With r²SCAN, we obtain for a (103)-oriented surface of DyNi₂P₂ (I4/mmm, #139) (NSP calculation) an E_vac − EF of 3.98 eV. With r²SCAN, we obtain for the (201) surface of CoOs2B2 (P4/mbm) an E_vac − EF of 5.15 eV. With r²SCAN, we obtain for a (110)-oriented surface of B₂La₃N₃Ni₂ (I4/mmm, #139) (NSP calculation) an E_vac − EF of 2.51 eV. Calculations on a (116)-oriented surface of Cu₃Pt₄Sb (I4/mmm, #139) with r²SCAN yield an E_vac − EF of 4.93 eV. With r²SCAN, we obtain for a (211)-oriented surface of GeTh₂ (I4/mcm, #140) an E_vac − EF of 3.44 eV. Calculations on a (001)-oriented surface of CoGeLa (P4/nmm, #129) with r²SCAN yield an E_vac − EF of 2.00 eV. With r²SCAN, we obtain for the (010) surface of Ti3MoC3 (Cmcm) an E_vac − EF of 4.01 eV. With r²SCAN, we obtain for a (331)-oriented surface of cubic scandium dodecaboride an E_vac − EF of 4.21 eV. With r²SCAN, we obtain for the (101) surface of TaFeP (Pnma) (no spin) an E_vac − EF of 4.05 eV. With r²SCAN, we obtain for a (321)-oriented surface of Cr (elemental chromium) (Im-3m, #229) an E_vac − EF of 4.10 eV. As measured, Cr (bcc, Im-3m) has a work function of 4.6 eV. With r²SCAN, we obtain for the (001) surface of Cd2PbAs4 (Pnma) an E_vac − EF of 4.74 eV. With r²SCAN, we obtain for the (211) surface of LaAg2Cd (Fm-3m) an E_vac − EF of 3.22 eV. With r²SCAN, we obtain for the (100) surface of Pr5Eu (Cmmm) an E_vac − EF of 2.72 eV. With RPBE, we obtain for a (310)-oriented surface of Ge₂Pd₅ (C2/c, #15) an E_vac − EF of 4.65 eV. Calculations on a (111)-oriented surface of Hf₃NY (Pm-3m, #221) with r²SCAN yield an E_vac − EF of 3.85 eV. Calculations on a (011)-oriented surface of Cu₄Ge₄Nd₃ (Immm, #71) with GGA-PBEsol yield an E_vac − EF of 3.47 eV. Calculations on a (110)-oriented surface of NiRuTh₂ (Fm-3m, #225) (NSP calculation) with r²SCAN yield an E_vac − EF of 2.92 eV. Calculations on the (113) surface of PrNiBi2 (P4/nmm) (no spin) with r²SCAN yield an E_vac − EF of 3.82 eV. Calculations on a (031)-oriented surface of Au₂La (Imma, #74) with GGA-PBEsol yield an E_vac − EF of 3.23 eV. Calculations on the (210) surface of Hf5Te4 (I4/m) with r²SCAN yield an E_vac − EF of 3.41 eV. Calculations on a (121)-oriented surface of Al₅HoNi₂ (Immm, #71) (NSP calculation) with r²SCAN yield an E_vac − EF of 4.28 eV. With r²SCAN, we obtain for the (212) surface of Hf7N8 (P-1) an E_vac − EF of 2.19 eV. Calculations on a (210)-oriented surface of Sc₅Te₄ (I4/m, #87) with r²SCAN+rVV10 yield an E_vac − EF of 3.21 eV. Calculations on the (103) surface of Zr2Ge (I4/mcm) with DFT-LDA yield an E_vac − EF of 3.86 eV.